DFT results

- LiRhSe2 (P-3m1): r2SCAN atomic volume 18.0 Å3/atom
- Bi3SbS4Br4 (P1): HSE06+D3(BJ) calculated energy band gap 2.04 eV
- orthorhombic AuLaSrS3 (Cmcm), in the unit cell of SrYAuS3: r2SCAN+SOC calculated minimum direct energy gap 1.854 eV
- tetragonal Cu2NiFe (P4mm): HSE06 calculated energy band gap 0.00 eV
- NaAlSn2O6 (R3): r2SCAN CBM effective mass 0.31 m_0
- tetragonal HgAu2GeTe4 (I-42m): r2SCAN atomic volume 31.7 Å3/atom
- InPO4 (Cmmm): r2SCAN (remark: doubtful: two programs disagree under PBEsol) lowest optical-branch frequency at the BZ center (negative for an imaginary mode) -139.0 cm^-1
- monoclinic Tl2YLaTe3S (Pm): PBEsol (remark: doubtful) static dielectric constant ε_0 20.9